Computed values

## CH2C(O)CHC(CH)O/Ru(10-11)
rev-vdW-DF2 results
Bader charge on the adsorbate (net): -1.44 e
work function change upon adsorption at one adsorbate per 0.93 nm²: -0.54 eV
harmonic ν_max of the adsorbate: 3088 1/cm